The reaction HCl(g) → HCl(surface, split or whole) on surface formed by adsorbing HCl on bare InP(110) at an areal density of 4.1 nm⁻² (1.47 nm² slab cell) was studied in rev-vdW-DF2//r²SCAN+rVV10 (remark: r2SCAN+rVV10 missed its lab check on metals), where its mean differential reaction energy over the range from zero to this coverage equals -1.51 eV and its interval-averaged reaction energy (coverage from 2.0/nm² to the current coverage) equals -1.56 eV.
Lu-doped wurtzite GaN with Lu on 16.7% of cation sites (film orientation (0001), biaxial strain -2%, one Ga$_{40}$Lu$_{8}$N$_{48}$ SQS, switching path: uniform, via layered hexagonal) was studied in HSE06 on r²SCAN+rVV10 geometries, where its calculated electronic band gap (at the transition state) equals 2.96 eV.
Within PBEsol on HSE06 geometries, $\mathrm{v_{Ga}}$–$\mathrm{F_{i}}$ in GaN (gallium nitride) (charge -1, spin 1/2, about C1 symmetry, nucleus: F with 1 N at 1.44 Å, part of the defect, 2.51 Å from the atom with the most spin) is found to have a Voronoi spin population of the atom of 0.032 electrons.
polar orthorhombic (Pca21) ZrO2 with Al on 6.25% of the cation sites and compensating vacancies on 1.56% of the O sites ((001) film at +2% biaxial strain, one quasi-random Zr30Al2O63 cell, single domain, axis 1 the long one and 3 along the polarization as counted from fluorite) was studied in GGA-PBEsol (remark: not checked against measurements), where its piezoelectric tensor element e33 equals -1.65 C m⁻², its piezoelectric tensor element e31 equals -2.08 C m⁻², its piezoelectric tensor element e32 equals -1.82 C m⁻², its piezoelectric tensor element e15 equals -0.40 C m⁻² and its piezoelectric tensor element e24 equals 0.96 C m⁻².
Within r²SCAN, a suspended 0.44 nm diameter [001]-oriented nanowire of tetragonal MoSi$_{2}$ (molybdenum disilicide) (I4/mmm) (9-atom Mo$_{3}$Si$_{6}$ repeat unit) (remark: not checked against measurements; partly reconstructed from the ideal cut; magnetic here, unlike the bulk, perhaps spuriously) is found to have a per-atom excess energy E$_{exc}$ vs. bulk (0 K) of 1.701 eV per atom and an excess energy normalized by the nominal surface area at 0 K of 2.26 J/m².
$\mathrm{N_{O}}$–$\mathrm{F_{i}}$ in c-indium oxide (charge -1, spin 1/2, about C1 symmetry, nucleus: O with 4 In at 2.17 to 2.21 Å, 2.8 Å from the atom with the most spin) was studied in PBEsol on HSE06 geometries (remark: a lower, rearranged state exists), where its ¹⁷O isotropic hyperfine coupling constant equals -8.60 MHz, its axial component of the ¹⁷O hyperfine tensor, (A∥ − A$_{iso}$)/2 equals -9.74 MHz, its ¹⁷O C$_{Q}$ equals 0.58 MHz and its Voronoi spin population of the atom equals 0.058 electrons.
Within ωB97M-V//ωB97X-D3(BJ), the vapor-phase conversion of Al(C$_{2}$H$_{5}$)$_{3}$ and OH into Al(CH$_{3}$CH)(C$_{2}$H$_{5}$)$_{2}$ and H$_{2}$O by an abstraction mechanism (remark: this method missed its lab check on activation energies; the saddle lies below the separated products) is found to have an enthalpic barrier at 298 K from infinitely separated reactants along the doublet reaction path of -132.5 kJ mol⁻¹.
Within ωB97M-V//ωB97X-D3(BJ), the gas-phase dissociation Al(NMe2)3⁻ → Al(NMe2)2 + NMe2⁻ (remark: not checked against measurements; the ion is at best metastable) is found to have an E$_{diss}$ at 0 K of 3.27 eV.
Within ωB97M-V without VV10//ωB97X-D3(BJ), gaseous In(C5Me5)Me (name: methyl(pentamethylcyclopentadienyl)indium) (remark: not checked against measurements) is found to have an average static electronic dipole polarizability of 27.1 Å^3.
Au on N's site in WN (Pm-3m) (rich limits set by the pure elements or spontaneous vacancies, ignoring other compounds) was studied in r²SCAN (remark: not checked against measurements), where its heat of solution of bulk gold at the W-rich limit equals 4.55 eV and its heat of solution of bulk gold at the N-rich limit equals 5.51 eV.
Ru divacancy in Ru (P63/mmc) was studied in PBEsol + transition-state theory with r²SCAN vibrations (remark: the same calculation in r2SCAN missed its lab check on diffusion in compounds, but not in pure metals), where its log10(D$_{defect}$,c / cm² s⁻¹) at 300 °C equals -13.8.
$\mathrm{As_{O}}$ in α-quartz silica (lowest-energy configuration for each charge state) was studied in r²SCAN (remark: the supercell may bias an open shell's anisotropy; not checked against measurements), where its rate of change of formation energy with (001) in-plane biaxial tensile strain at charge 0 equals -138 meV/%, its strain sensitivity of the defect formation energy under [100] uniaxial tensile stress, signed minimum over orientations (q = 0) equals -104 meV/% and its dE_f/dε for uniaxial stress ∥ [100] (ε > 0 in tension, q = 0, max. over orientations) equals -32 meV/%.
the gas-phase dissociative ionization e⁻ + CF3OCH3 → CF3⁺ + OCH3 + 2 e⁻ (parent molecule: methyl trifluoromethyl ether) was studied in r²SCAN-D4//ωB97X-D3(BJ), where its thermochemical threshold E$_{th}$(0 K) equals 13.22 eV.
L12 AgPt$_{3}$ (Pm$\bar{3}$m) was studied in HSE (remark: not checked against measurements), where its total Fermi surface area, summed over both spins equals 42.2 Å⁻², its average Fermi velocity equals 7.57 ×10⁵ m/s and its g(E$_{F}$), electronic density of states per atom at the Fermi level equals 0.688 states/(eV atom).
Within DD-PBE0 on r²SCAN geometries, a single Ag atom inserted into the a-Si:H network at 10 at.% H (E$_{F}$ = (E$_{VBM}$ + E$_{CBM}$)/2) (remark: not checked against measurements; a learned potential made the glass; no lower charge was tried) is found to have a thermodynamically stable charge state of -1 e.
the surface reaction TaCl* + H* → Ta* + HCl* on the Al-terminated Al$_{3}$Ta(110) surface was studied in harmonic transition-state theory on r²SCAN+rVV10//rev-vdW-DF2 (remark: the same calculation in rev-vdW-DF2 missed its lab check on barriers), where its log10 k$_{b}$ (s⁻¹ per site, unit coverages) at 300 °C equals 12.2.